Q: What does HSE06 give for Bi8In3IrTa3SbO28 (space group #1)?
A: The ΔE_f is -1.66 eV/atom.

Q: What does r2SCAN give for In2Zr8N9 (space group R-3m)?
A: The ΔE_f is -1.66 eV/atom.

Q: What does HSE06+D3 give for YAlTeS2 (space group P-3m1)?
A: The ΔE_f is -1.52 eV/atom.

Task: estimate the r2SCAN+D4 result for GeSiTe (space group Cmcm).
Answer: ΔE_f 0.00 eV/atom

Q: What does r2SCAN give for Cu3TaSe2S2 (space group Cmm2)?
A: The ΔE_f is -0.67 eV/atom.

Task: estimate the r2SCAN+rVV10 result for CH3NH3TlGe2Cl6 (space group #1).
Answer: ΔE_f -0.75 eV/atom

Task: estimate the r2SCAN result for FeRh2Zn (space group #139).
Answer: ΔE_f -0.38 eV/atom

Task: estimate the HSE06 result for ZnAl2GeAs4 (space group #17).
Answer: ΔE_f -0.41 eV/atom

Q: What does HSEsol give for Na2SrGeS4 (space group Fmm2)?
A: The ΔE_f is -1.29 eV/atom.

Task: estimate the r2SCAN+rVV10 result for TcIn15Al16Sb31Te (space group #8).
Answer: ΔE_f -0.17 eV/atom

Task: estimate the HSE06 result for Han purple (BaCuSi2O6) (space group #139).
Answer: ΔE_f -2.59 eV/atom

Q: What does r2SCAN give for BaCe2O4 (space group #62)?
A: The ΔE_f is -3.43 eV/atom.

Measurements on InTe (I4/mcm) find a formation enthalpy of -17.2 kcal/mol (298 K).
Q: What does r2SCAN give for InTe (space group P63/mmc)?
A: The ΔE_f is -0.48 eV/atom.

Q: What does r2SCAN give for Ta2Cr3Os (space group #194)?
A: The ΔE_f is -0.07 eV/atom.

Task: estimate the r2SCAN result for W9Au3C8 (space group #187).
Answer: ΔE_f -0.11 eV/atom

Q: What does r2SCAN give for Cs2Hg (space group #136)?
A: The ΔE_f is -0.12 eV/atom.